Relaxed structures from a DFT study of interstitial Li at the Si core of the basal 30° Shockley partial in SiC (P63mc)

They can include metastable forms and reference structures, such as a clean host or a free molecule. Learned potentials proposed many of the starting structures, and made any amorphous part.

The defect in the perfect supercell (C448LiSi448, charge +3), relaxed in r2SCAN:
897
Lattice="18.6574 -20.1532 -1.5388 18.6574 20.1532 1.5388 0 0 12.3107" pbc="T T T"
Si 17.762 -17.635 0.008
C 17.757 -15.74 0.016
Si 15.977 -15.114 0.008
Si 21.328 -15.114 0.008
C 15.988 -13.228 0.003
C 21.322 -13.23 0
Si 14.208 -12.596 0.003
Si 19.547 -12.588 0.009
Si 24.88 -12.596 0.002
C 14.213 -10.703 0.003
C 19.546 -10.7 0.003
C 24.877 -10.703 0.002
Si 10.659 -10.079 0.003
Si 15.988 -10.076 0.004
Si 21.324 -10.075 0.004
Si 26.655 -10.079 0.002
C 10.66 -8.192 0.002
C 15.99 -8.191 0.002
C 21.322 -8.19 0.002
C 26.653 -8.191 0.001
Si 7.107 -7.56 0.003
Si 12.437 -7.559 0.003
Si 17.767 -7.558 0.003
Si 23.1 -7.558 0.002
Si 28.43 -7.56 0.002
C 7.107 -5.666 0.001
C 12.437 -5.666 0.001
C 17.768 -5.665 0.001
C 23.098 -5.666 0.001
C 28.428 -5.666 0.002
Si 5.33 -5.043 0
Si 10.66 -5.042 0
Si 15.99 -5.041 0
Si 21.321 -5.041 0
Si 26.651 -5.041 0.001
Si 31.981 -5.043 0.001
C 5.331 -3.153 0.001
C 10.662 -3.154 0.001
C 15.991 -3.153 0.001
C 21.321 -3.153 0.002
C 26.651 -3.154 0.002
C 31.98 -3.155 0.003
Si 3.555 -2.526 0.001
Si 8.885 -2.522 0
Si 14.214 -2.521 0
Si 19.544 -2.521 0.001
Si 24.873 -2.521 0.001
Si 30.202 -2.523 0.002
C 3.555 -0.627 0.002
C 8.886 -0.628 0.001
C 14.215 -0.628 0.001
C 19.544 -0.628 0.002
C 24.873 -0.628 0.002
C 30.202 -0.629 0.003
C 35.535 -0.627 0.002
Si 5.335 -0.006 0.002
Si 10.664 -0.003 0.001
Si 15.993 -0.003 0.002
Si 21.321 -0.003 0.003
Si 26.65 -0.003 0.004
Si 31.976 -0.007 0.005
C 18.657 -18.268 1.54
C 15.096 -15.742 1.543
C 20.433 -15.744 1.539
Si 18.655 -15.114 1.549
C 13.323 -13.23 1.542
C 18.656 -13.228 1.542
C 23.989 -13.23 1.54
Si 16.876 -12.595 1.542
Si 22.214 -12.596 1.541
C 11.547 -10.704 1.542
C 16.879 -10.703 1.541
C 22.211 -10.704 1.54
Si 13.324 -10.079 1.542
Si 18.655 -10.076 1.543
Si 23.989 -10.078 1.541
C 7.994 -8.192 1.54
C 13.325 -8.191 1.541
C 18.656 -8.19 1.541
C 23.987 -8.191 1.54
C 29.318 -8.192 1.54
Si 9.772 -7.56 1.541
Si 15.102 -7.559 1.542
Si 20.434 -7.558 1.541
Si 25.765 -7.559 1.541
C 9.772 -5.666 1.54
C 15.102 -5.666 1.54
C 20.433 -5.665 1.54
C 25.763 -5.666 1.54
C 31.093 -5.666 1.541
Si 7.996 -5.042 1.539
Si 13.325 -5.041 1.539
Si 18.655 -5.04 1.539
Si 23.986 -5.041 1.539
Si 29.316 -5.042 1.54
C 7.997 -3.154 1.54
C 13.326 -3.153 1.54
C 18.656 -3.153 1.54
C 23.986 -3.153 1.541
C 29.316 -3.154 1.542
Si 6.221 -2.524 1.539
Si 11.55 -2.522 1.539
Si 16.879 -2.521 1.539
Si 22.209 -2.521 1.54
Si 27.538 -2.522 1.54
Si 32.869 -2.523 1.541
C 0.889 -0.627 1.541
C 6.221 -0.628 1.54
C 11.551 -0.628 1.54
C 16.88 -0.628 1.54
C 22.209 -0.628 1.541
C 27.538 -0.628 1.542
C 32.869 -0.628 1.541
Si 8 -0.004 1.54
Si 13.328 -0.003 1.541
Si 18.657 -0.003 1.542
Si 23.985 -0.003 1.542
Si 29.313 -0.004 1.543
Si 34.645 -0.006 1.543
C 7.998 1.884 1.539
C 13.328 1.885 1.539
C 18.656 1.885 1.54
C 23.985 1.885 1.541
C 29.312 1.884 1.542
C 34.646 1.885 1.54
Si 4.462 2.515 1.548
Si 9.777 2.517 1.54
Si 15.105 2.517 1.54
Si 20.433 2.517 1.542
Si 25.761 2.517 1.542
Si 31.086 2.516 1.545
C 4.442 4.409 1.539
C 9.775 4.411 1.54
C 15.104 4.411 1.54
C 20.433 4.411 1.54
C 25.762 4.411 1.541
C 31.091 4.41 1.541
Si 8.001 5.036 1.54
Si 13.328 5.036 1.538
Si 18.656 5.036 1.539
Si 23.984 5.036 1.54
Si 29.312 5.036 1.541
C 7.998 6.923 1.54
C 13.327 6.923 1.54
C 18.657 6.924 1.54
C 23.986 6.923 1.541
C 29.315 6.923 1.542
Si 11.55 7.556 1.539
Si 16.879 7.556 1.539
Si 22.209 7.555 1.54
Si 27.538 7.555 1.541
C 11.55 9.449 1.54
C 16.88 9.45 1.54
C 22.209 9.449 1.541
C 27.54 9.449 1.541
Si 13.327 10.074 1.541
Si 18.657 10.074 1.542
Si 23.987 10.074 1.542
C 13.326 11.962 1.54
C 18.656 11.962 1.54
C 23.987 11.962 1.54
Si 15.103 12.593 1.541
Si 20.433 12.593 1.541
C 15.102 14.488 1.54
C 20.433 14.488 1.54
Si 18.655 15.11 1.54
C 18.656 17 1.541
Si 16.878 17.628 1.541
Si 18.656 20.141 1.541
Si 20.433 -17.638 1.555
Si 2.673 -0.027 1.551
C 2.688 1.864 1.576
Si 17.764 -17.637 3.08
C 17.765 -15.742 3.079
Si 15.985 -15.116 3.079
Si 21.326 -15.116 3.078
C 15.989 -13.229 3.08
C 21.322 -13.23 3.079
Si 14.21 -12.597 3.08
Si 19.546 -12.594 3.079
Si 24.879 -12.597 3.078
C 14.213 -10.704 3.08
C 19.545 -10.703 3.08
C 24.877 -10.704 3.079
Si 10.659 -10.079 3.081
Si 15.989 -10.078 3.081
Si 21.323 -10.078 3.08
Si 26.655 -10.079 3.08
C 10.66 -8.192 3.079
C 15.99 -8.191 3.079
C 21.322 -8.191 3.079
C 26.653 -8.192 3.079
Si 7.107 -7.561 3.08
Si 12.437 -7.559 3.08
Si 17.767 -7.558 3.08
Si 23.099 -7.559 3.08
Si 28.43 -7.56 3.08
C 7.108 -5.667 3.079
C 12.437 -5.666 3.079
C 17.768 -5.665 3.079
C 23.098 -5.666 3.079
C 28.428 -5.666 3.079
Si 5.331 -5.044 3.078
Si 10.661 -5.042 3.078
Si 15.99 -5.04 3.078
Si 21.321 -5.04 3.078
Si 26.651 -5.041 3.078
Si 31.981 -5.042 3.079
C 5.333 -3.156 3.079
C 10.662 -3.154 3.079
C 15.991 -3.153 3.079
C 21.321 -3.153 3.079
C 26.651 -3.154 3.08
C 31.982 -3.153 3.08
Si 3.556 -2.53 3.081
Si 8.886 -2.523 3.078
Si 14.214 -2.521 3.078
Si 19.544 -2.521 3.078
Si 24.873 -2.521 3.079
Si 30.204 -2.522 3.079
C 3.559 -0.636 3.084
C 8.886 -0.628 3.078
C 14.215 -0.628 3.079
C 19.544 -0.628 3.079
C 24.873 -0.628 3.08
C 30.204 -0.628 3.08
C 35.537 -0.627 3.08
Si 5.337 -0.008 3.081
Si 10.664 -0.003 3.079
Si 15.993 -0.003 3.08
Si 21.321 -0.003 3.081
Si 26.65 -0.003 3.081
Si 31.979 -0.004 3.082
C 5.339 1.882 3.083
C 10.664 1.885 3.078
C 15.992 1.885 3.078
C 21.32 1.885 3.079
C 26.649 1.885 3.08
C 31.98 1.885 3.08
Si 7.116 2.516 3.08
Si 12.441 2.517 3.079
Si 17.769 2.517 3.08
Si 23.097 2.517 3.081
Si 28.425 2.517 3.082
Si 33.754 2.516 3.083
C 7.109 4.41 3.078
C 12.44 4.411 3.078
C 17.768 4.411 3.079
C 23.097 4.411 3.08
C 28.426 4.411 3.08
Si 5.335 5.037 3.08
Si 10.664 5.036 3.078
Si 15.992 5.036 3.077
Si 21.32 5.036 3.078
Si 26.648 5.036 3.079
Si 31.975 5.036 3.081
C 10.662 6.923 3.079
C 15.992 6.924 3.079
C 21.321 6.924 3.08
C 26.65 6.923 3.08
Si 8.886 7.556 3.078
Si 14.215 7.556 3.078
Si 19.544 7.556 3.078
Si 24.873 7.555 3.079
Si 30.202 7.556 3.08
C 8.885 9.449 3.079
C 14.215 9.449 3.079
C 19.544 9.45 3.079
C 24.874 9.449 3.08
Si 10.662 10.074 3.08
Si 15.992 10.074 3.08
Si 21.322 10.074 3.081
Si 26.652 10.073 3.081
C 15.991 11.962 3.079
C 21.321 11.962 3.079
Si 12.437 12.593 3.08
Si 17.768 12.593 3.08
Si 23.099 12.593 3.08
C 17.767 14.488 3.079
C 23.099 14.487 3.079
Si 15.99 15.111 3.079
Si 21.322 15.11 3.078
C 15.99 17 3.08
C 21.323 17 3.079
Si 19.544 17.627 3.079
C 18.657 -18.268 4.619
Si 20.433 -17.638 4.603
C 15.096 -15.742 4.616
C 20.433 -15.744 4.618
Si 18.655 -15.113 4.609
C 13.323 -13.23 4.619
C 18.656 -13.228 4.617
C 23.989 -13.23 4.617
Si 16.877 -12.595 4.617
Si 22.214 -12.596 4.616
C 11.547 -10.704 4.619
C 16.879 -10.703 4.619
C 22.211 -10.704 4.618
Si 13.324 -10.079 4.619
Si 18.655 -10.076 4.618
Si 23.989 -10.078 4.618
C 7.995 -8.192 4.618
C 13.325 -8.191 4.618
C 18.656 -8.19 4.618
C 23.987 -8.192 4.618
C 29.318 -8.191 4.618
Si 9.772 -7.56 4.619
Si 15.102 -7.559 4.619
Si 20.434 -7.558 4.618
Si 25.765 -7.559 4.618
C 9.773 -5.666 4.618
C 15.102 -5.666 4.618
C 20.433 -5.665 4.618
C 25.763 -5.666 4.618
C 31.094 -5.666 4.618
Si 7.996 -5.043 4.617
Si 13.325 -5.041 4.617
Si 18.655 -5.04 4.617
Si 23.986 -5.041 4.617
Si 29.316 -5.041 4.617
C 7.998 -3.154 4.618
C 13.327 -3.154 4.618
C 18.656 -3.153 4.618
C 23.986 -3.153 4.619
C 29.316 -3.153 4.619
Si 6.222 -2.525 4.617
Si 11.55 -2.522 4.617
Si 16.879 -2.521 4.617
Si 22.209 -2.521 4.617
Si 27.539 -2.522 4.618
Si 32.869 -2.522 4.618
C 0.889 -0.628 4.618
C 6.224 -0.63 4.618
C 11.551 -0.628 4.617
C 16.88 -0.628 4.618
C 22.209 -0.628 4.619
C 27.538 -0.628 4.619
C 32.87 -0.627 4.619
Si 2.668 -0.01 4.618
Si 8.002 -0.005 4.618
Si 13.328 -0.003 4.618
Si 18.657 -0.003 4.619
Si 23.985 -0.003 4.62
Si 29.315 -0.004 4.62
Si 34.646 -0.005 4.619
C 2.67 1.881 4.618
C 8.002 1.884 4.617
C 13.328 1.885 4.617
C 18.656 1.885 4.618
C 23.985 1.885 4.619
C 29.314 1.885 4.619
C 34.647 1.885 4.619
Si 4.449 2.516 4.618
Si 9.778 2.517 4.617
Si 15.105 2.517 4.618
Si 20.433 2.517 4.619
Si 25.761 2.517 4.62
Si 31.09 2.516 4.62
C 4.443 4.41 4.617
C 9.775 4.411 4.617
C 15.104 4.411 4.617
C 20.433 4.411 4.618
C 25.761 4.411 4.619
C 31.089 4.41 4.619
Si 7.999 5.036 4.616
Si 13.328 5.036 4.616
Si 18.656 5.036 4.617
Si 23.984 5.036 4.618
Si 29.312 5.036 4.618
C 7.997 6.923 4.617
C 13.327 6.924 4.617
C 18.657 6.924 4.618
C 23.986 6.923 4.619
C 29.315 6.923 4.619
Si 11.551 7.556 4.617
Si 16.879 7.556 4.617
Si 22.209 7.555 4.617
Si 27.538 7.555 4.618
C 11.55 9.449 4.618
C 16.88 9.45 4.618
C 22.209 9.449 4.619
C 27.54 9.449 4.619
Si 13.327 10.074 4.619
Si 18.657 10.074 4.619
Si 23.987 10.073 4.62
C 13.326 11.962 4.618
C 18.656 11.962 4.618
C 23.987 11.962 4.618
Si 15.103 12.593 4.619
Si 20.433 12.593 4.619
C 15.102 14.488 4.618
C 20.433 14.487 4.617
Si 18.655 15.11 4.617
C 18.656 17 4.618
Si 16.878 17.63 4.618
Si 18.655 20.147 4.62
C 17.757 -15.74 6.142
Si 21.328 -15.114 6.149
Si 19.547 -12.588 6.149
Si 17.762 -17.635 6.152
Si 15.977 -15.114 6.151
C 15.988 -13.228 6.157
C 21.322 -13.23 6.158
Si 14.209 -12.596 6.156
Si 24.88 -12.596 6.154
C 14.213 -10.703 6.158
C 19.546 -10.7 6.156
C 24.877 -10.703 6.156
Si 10.659 -10.079 6.159
Si 15.989 -10.077 6.157
Si 21.324 -10.075 6.156
Si 26.655 -10.079 6.157
C 10.66 -8.192 6.157
C 15.99 -8.191 6.157
C 21.322 -8.19 6.156
C 26.653 -8.191 6.156
Si 7.107 -7.561 6.158
Si 12.437 -7.56 6.158
Si 17.767 -7.558 6.157
Si 23.1 -7.558 6.157
Si 28.43 -7.56 6.157
C 7.107 -5.667 6.157
C 12.438 -5.666 6.157
C 17.768 -5.665 6.157
C 23.098 -5.666 6.157
C 28.428 -5.666 6.157
Si 5.331 -5.044 6.156
Si 10.661 -5.042 6.156
Si 15.99 -5.041 6.156
Si 21.321 -5.041 6.156
Si 26.651 -5.041 6.156
Si 31.981 -5.042 6.156
C 5.332 -3.156 6.156
C 10.662 -3.154 6.157
C 15.991 -3.153 6.157
C 21.321 -3.153 6.157
C 26.651 -3.154 6.157
C 31.982 -3.153 6.157
Si 3.556 -2.53 6.154
Si 8.886 -2.523 6.156
Si 14.214 -2.521 6.156
Si 19.544 -2.521 6.156
Si 24.873 -2.521 6.156
Si 30.204 -2.522 6.157
C 3.559 -0.636 6.152
C 8.887 -0.628 6.157
C 14.215 -0.628 6.157
C 19.544 -0.628 6.157
C 24.873 -0.628 6.158
C 30.204 -0.628 6.158
C 35.537 -0.627 6.158
Si 5.337 -0.008 6.155
Si 10.664 -0.003 6.157
Si 15.993 -0.003 6.158
Si 21.321 -0.003 6.158
Si 26.65 -0.003 6.158
Si 31.979 -0.004 6.158
C 5.339 1.882 6.152
C 10.664 1.885 6.156
C 15.992 1.885 6.156
C 21.32 1.885 6.157
C 26.649 1.885 6.157
C 31.98 1.885 6.158
Si 7.116 2.516 6.154
Si 12.441 2.517 6.157
Si 17.769 2.517 6.158
Si 23.097 2.517 6.158
Si 28.425 2.517 6.158
Si 33.754 2.516 6.156
C 7.109 4.41 6.156
C 12.44 4.411 6.155
C 17.768 4.411 6.156
C 23.097 4.411 6.157
C 28.426 4.41 6.158
Si 5.335 5.037 6.154
Si 10.664 5.036 6.154
Si 15.992 5.036 6.155
Si 21.32 5.036 6.156
Si 26.648 5.036 6.157
Si 31.975 5.036 6.156
C 10.663 6.923 6.156
C 15.992 6.924 6.157
C 21.321 6.924 6.157
C 26.65 6.923 6.158
Si 8.886 7.556 6.155
Si 14.215 7.556 6.155
Si 19.544 7.556 6.156
Si 24.873 7.555 6.157
Si 30.202 7.556 6.157
C 8.885 9.449 6.156
C 14.215 9.449 6.157
C 19.544 9.45 6.157
C 24.874 9.449 6.158
Si 10.662 10.074 6.157
Si 15.992 10.074 6.158
Si 21.322 10.074 6.158
Si 26.652 10.073 6.159
C 15.991 11.962 6.157
C 21.321 11.962 6.157
Si 12.438 12.593 6.158
Si 17.768 12.593 6.158
Si 23.099 12.592 6.158
C 17.767 14.488 6.157
C 23.099 14.486 6.157
Si 15.99 15.111 6.156
Si 21.321 15.108 6.156
C 15.99 17.001 6.157
C 21.322 16.996 6.157
Si 19.545 17.628 6.156
Si 20.478 -17.694 7.62
Si 18.627 -15.078 7.647
C 18.66 -18.26 7.702
C 15.101 -15.744 7.696
C 20.434 -15.749 7.693
C 13.324 -13.23 7.697
C 18.654 -13.215 7.692
C 23.99 -13.228 7.694
Si 16.87 -12.589 7.694
Si 22.218 -12.589 7.689
C 11.548 -10.704 7.697
C 16.878 -10.7 7.697
C 22.212 -10.701 7.695
Si 13.324 -10.079 7.697
Si 18.656 -10.076 7.696
Si 23.991 -10.077 7.696
C 7.995 -8.192 7.696
C 13.325 -8.191 7.696
C 18.656 -8.191 7.696
C 23.988 -8.191 7.695
C 29.318 -8.192 7.695
Si 9.772 -7.56 7.697
Si 15.102 -7.558 7.696
Si 20.434 -7.558 7.696
Si 25.765 -7.559 7.696
C 9.772 -5.666 7.695
C 15.102 -5.665 7.695
C 20.433 -5.665 7.695
C 25.763 -5.666 7.695
C 31.094 -5.666 7.695
Si 7.996 -5.042 7.694
Si 13.325 -5.041 7.694
Si 18.655 -5.04 7.694
Si 23.986 -5.041 7.695
Si 29.316 -5.042 7.695
C 7.997 -3.154 7.695
C 13.326 -3.153 7.696
C 18.656 -3.153 7.696
C 23.986 -3.153 7.696
C 29.316 -3.154 7.696
Si 6.221 -2.524 7.694
Si 11.55 -2.522 7.694
Si 16.879 -2.521 7.695
Si 22.209 -2.521 7.695
Si 27.538 -2.522 7.695
Si 32.869 -2.523 7.695
C 0.889 -0.627 7.696
C 6.221 -0.628 7.695
C 11.551 -0.628 7.695
C 16.88 -0.628 7.696
C 22.209 -0.628 7.696
C 27.538 -0.628 7.696
C 32.869 -0.628 7.697
Si 2.673 -0.027 7.686
Si 8 -0.004 7.696
Si 13.328 -0.003 7.696
Si 18.657 -0.003 7.697
Si 23.985 -0.003 7.697
Si 29.313 -0.004 7.697
Si 34.645 -0.006 7.695
C 2.688 1.864 7.659
C 7.998 1.884 7.694
C 13.328 1.885 7.695
C 18.656 1.885 7.695
C 23.985 1.885 7.696
C 29.312 1.884 7.696
C 34.646 1.886 7.697
Si 4.463 2.515 7.687
Si 9.777 2.517 7.695
Si 15.105 2.517 7.696
Si 20.433 2.517 7.697
Si 25.761 2.517 7.697
Si 31.086 2.516 7.695
C 4.442 4.409 7.696
C 9.776 4.411 7.694
C 15.104 4.411 7.695
C 20.433 4.411 7.696
C 25.762 4.411 7.697
C 31.091 4.41 7.697
Si 8.002 5.036 7.692
Si 13.328 5.036 7.694
Si 18.656 5.036 7.694
Si 23.984 5.036 7.695
Si 29.312 5.036 7.696
C 7.998 6.923 7.694
C 13.327 6.923 7.695
C 18.657 6.924 7.696
C 23.986 6.923 7.697
C 29.315 6.923 7.697
Si 11.55 7.556 7.694
Si 16.879 7.556 7.694
Si 22.209 7.555 7.695
Si 27.538 7.555 7.696
C 11.55 9.449 7.695
C 16.88 9.45 7.696
C 22.209 9.449 7.696
C 27.54 9.449 7.697
Si 13.327 10.074 7.696
Si 18.657 10.074 7.697
Si 23.987 10.073 7.697
C 13.326 11.962 7.695
C 18.656 11.962 7.696
C 23.987 11.962 7.696
Si 15.103 12.593 7.697
Si 20.433 12.593 7.697
C 15.102 14.488 7.696
C 20.433 14.487 7.696
Si 18.656 15.11 7.695
C 18.656 17 7.696
Si 16.878 17.63 7.695
Si 18.655 20.147 7.695
Si 17.678 -17.694 9.235
Li 19.544 -16.526 9.234
C 17.764 -15.749 9.235
Si 15.979 -15.114 9.235
Si 21.38 -15.078 9.233
C 15.991 -13.23 9.235
C 21.327 -13.216 9.234
Si 14.209 -12.597 9.235
Si 19.545 -12.59 9.234
Si 24.88 -12.596 9.233
C 14.213 -10.704 9.236
C 19.545 -10.703 9.235
C 24.877 -10.703 9.234
Si 10.659 -10.079 9.236
Si 15.988 -10.075 9.236
Si 21.324 -10.076 9.235
Si 26.655 -10.079 9.235
C 10.66 -8.192 9.235
C 15.99 -8.19 9.235
C 21.322 -8.191 9.234
C 26.653 -8.191 9.234
Si 7.107 -7.56 9.236
Si 12.437 -7.559 9.236
Si 17.767 -7.558 9.235
Si 23.1 -7.559 9.235
Si 28.43 -7.56 9.235
C 7.107 -5.666 9.234
C 12.437 -5.666 9.234
C 17.768 -5.665 9.234
C 23.098 -5.666 9.234
C 28.428 -5.666 9.234
Si 5.33 -5.043 9.233
Si 10.66 -5.042 9.233
Si 15.99 -5.041 9.233
Si 21.321 -5.04 9.233
Si 26.651 -5.041 9.233
Si 31.981 -5.043 9.233
C 5.331 -3.153 9.234
C 10.662 -3.154 9.234
C 15.991 -3.153 9.235
C 21.321 -3.153 9.235
C 26.651 -3.153 9.235
C 31.98 -3.155 9.234
Si 3.555 -2.526 9.234
Si 8.885 -2.522 9.233
Si 14.214 -2.521 9.233
Si 19.544 -2.521 9.234
Si 24.873 -2.521 9.234
Si 30.202 -2.523 9.234
C 3.555 -0.627 9.234
C 8.886 -0.628 9.234
C 14.215 -0.628 9.234
C 19.544 -0.628 9.235
C 24.873 -0.628 9.235
C 30.202 -0.629 9.235
C 35.535 -0.627 9.236
Si 5.335 -0.006 9.234
Si 10.664 -0.003 9.235
Si 15.993 -0.003 9.235
Si 21.321 -0.003 9.236
Si 26.65 -0.003 9.236
Si 31.976 -0.007 9.235
C 5.332 1.885 9.233
C 10.663 1.885 9.233
C 15.992 1.885 9.234
C 21.32 1.885 9.235
C 26.649 1.885 9.235
C 31.972 1.883 9.233
Si 7.114 2.516 9.234
Si 12.441 2.517 9.234
Si 17.769 2.517 9.235
Si 23.098 2.517 9.236
Si 28.425 2.516 9.236
Si 33.739 2.515 9.225
C 7.113 4.411 9.232
C 12.44 4.411 9.233
C 17.768 4.411 9.234
C 23.097 4.411 9.235
C 28.426 4.41 9.236
Si 5.344 5.039 9.227
Si 10.664 5.036 9.232
Si 15.992 5.036 9.233
Si 21.32 5.036 9.234
Si 26.648 5.035 9.235
Si 31.975 5.037 9.235
C 10.662 6.923 9.234
C 15.992 6.924 9.234
C 21.321 6.924 9.235
C 26.65 6.923 9.236
Si 8.886 7.556 9.233
Si 14.215 7.556 9.233
Si 19.544 7.556 9.234
Si 24.873 7.555 9.234
Si 30.202 7.556 9.235
C 8.885 9.449 9.234
C 14.215 9.449 9.234
C 19.544 9.45 9.235
C 24.875 9.449 9.235
Si 10.662 10.074 9.235
Si 15.992 10.074 9.236
Si 21.322 10.074 9.236
Si 26.652 10.073 9.236
C 15.991 11.962 9.234
C 21.321 11.962 9.235
Si 12.438 12.593 9.235
Si 17.768 12.593 9.235
Si 23.099 12.593 9.236
C 17.767 14.488 9.234
C 23.099 14.487 9.234
Si 15.99 15.111 9.234
Si 21.322 15.11 9.233
C 15.99 17 9.235
C 21.323 17 9.234
Si 19.544 17.627 9.233
C 18.66 -18.26 10.767
Si 20.478 -17.694 10.848
C 15.1 -15.744 10.774
C 20.434 -15.749 10.775
Si 18.627 -15.078 10.822
C 13.324 -13.23 10.775
C 18.654 -13.215 10.777
C 23.99 -13.228 10.774
Si 16.869 -12.588 10.776
Si 22.218 -12.589 10.779
C 11.548 -10.704 10.774
C 16.878 -10.7 10.774
C 22.212 -10.701 10.774
Si 13.324 -10.079 10.775
Si 18.655 -10.076 10.775
Si 23.991 -10.076 10.774
C 7.994 -8.192 10.774
C 13.325 -8.191 10.774
C 18.656 -8.191 10.773
C 23.988 -8.191 10.773
C 29.318 -8.192 10.773
Si 9.772 -7.56 10.775
Si 15.102 -7.558 10.775
Si 20.434 -7.558 10.774
Si 25.765 -7.559 10.774
C 9.772 -5.666 10.773
C 15.102 -5.665 10.773
C 20.433 -5.665 10.773
C 25.763 -5.666 10.773
C 31.094 -5.666 10.773
Si 7.995 -5.042 10.772
Si 13.325 -5.041 10.772
Si 18.655 -5.04 10.772
Si 23.986 -5.041 10.772
Si 29.316 -5.042 10.773
C 7.996 -3.153 10.773
C 13.326 -3.153 10.773
C 18.656 -3.153 10.774
C 23.986 -3.153 10.774
C 29.316 -3.154 10.774
Si 6.22 -2.523 10.772
Si 11.55 -2.522 10.772
Si 16.879 -2.521 10.772
Si 22.209 -2.521 10.773
Si 27.538 -2.522 10.773
Si 32.865 -2.528 10.773
C 0.888 -0.628 10.774
C 6.22 -0.628 10.773
C 11.55 -0.628 10.773
C 16.88 -0.628 10.773
C 22.209 -0.628 10.774
C 27.538 -0.628 10.774
C 32.861 -0.635 10.774
Si 2.666 -0.013 10.774
Si 8 -0.004 10.773
Si 13.328 -0.003 10.774
Si 18.657 -0.003 10.774
Si 23.986 -0.003 10.775
Si 29.313 -0.004 10.775
Si 34.633 -0.026 10.775
C 2.659 1.893 10.773
C 7.998 1.885 10.772
C 13.327 1.885 10.772
C 18.656 1.885 10.773
C 23.985 1.885 10.774
C 29.313 1.884 10.774
C 34.602 1.865 10.774
Si 4.451 2.518 10.773
Si 9.777 2.517 10.773
Si 15.105 2.517 10.774
Si 20.433 2.517 10.774
Si 25.762 2.517 10.775
Si 31.086 2.516 10.775
C 4.461 4.413 10.772
C 9.775 4.411 10.772
C 15.104 4.411 10.773
C 20.433 4.411 10.773
C 25.762 4.411 10.774
C 31.091 4.41 10.774
Si 8.001 5.036 10.772
Si 13.328 5.036 10.771
Si 18.656 5.036 10.772
Si 23.984 5.036 10.773
Si 29.312 5.036 10.774
C 7.997 6.923 10.773
C 13.327 6.923 10.773
C 18.657 6.924 10.773
C 23.986 6.924 10.774
C 29.315 6.923 10.775
Si 11.55 7.556 10.772
Si 16.879 7.556 10.772
Si 22.209 7.555 10.773
Si 27.538 7.555 10.774
C 11.55 9.449 10.773
C 16.88 9.45 10.773
C 22.209 9.449 10.774
C 27.54 9.449 10.774
Si 13.327 10.074 10.774
Si 18.657 10.074 10.775
Si 23.987 10.074 10.775
C 13.326 11.962 10.773
C 18.656 11.962 10.773
C 23.987 11.962 10.774
Si 15.103 12.593 10.774
Si 20.433 12.593 10.774
C 15.102 14.488 10.773
C 20.433 14.488 10.773
Si 18.655 15.11 10.772
C 18.656 17 10.774
Si 16.878 17.628 10.772
Si 18.656 20.141 10.775
C 5.332 1.885 12.312
C 10.663 1.885 12.311
C 15.992 1.885 12.311
C 21.32 1.885 12.312
C 26.649 1.885 12.313
C 31.972 1.883 12.316
Si 7.114 2.516 12.312
Si 12.441 2.517 12.312
Si 17.769 2.517 12.313
Si 23.097 2.517 12.314
Si 28.425 2.516 12.314
Si 33.739 2.515 12.324
C 7.113 4.411 12.312
C 12.44 4.411 12.311
C 17.768 4.411 12.312
C 23.097 4.411 12.313
C 28.426 4.41 12.313
Si 5.344 5.039 12.317
Si 10.664 5.036 12.31
Si 15.992 5.036 12.31
Si 21.32 5.036 12.311
Si 26.648 5.036 12.312
Si 31.975 5.036 12.313
C 10.662 6.923 12.311
C 15.992 6.924 12.312
C 21.321 6.924 12.313
C 26.65 6.923 12.313
Si 8.886 7.556 12.311
Si 14.215 7.556 12.311
Si 19.544 7.556 12.311
Si 24.873 7.555 12.312
Si 30.202 7.556 12.313
C 8.885 9.449 12.312
C 14.215 9.449 12.312
C 19.544 9.45 12.312
C 24.875 9.449 12.313
Si 10.662 10.074 12.313
Si 15.992 10.074 12.313
Si 21.322 10.074 12.314
Si 26.652 10.074 12.314
C 15.991 11.962 12.312
C 21.321 11.962 12.312
Si 12.437 12.593 12.313
Si 17.768 12.593 12.313
Si 23.099 12.593 12.313
C 17.767 14.488 12.312
C 23.099 14.488 12.312
Si 15.989 15.111 12.312
Si 21.322 15.11 12.311
C 15.989 17.001 12.313
C 21.322 17 12.312
Si 19.545 17.626 12.312
